Simulation summary

La2TiAl3O9 (space group Cmmm), at 3 GPa
functional: PBEsol
cell volume per atom: 10.1 Å^3/atom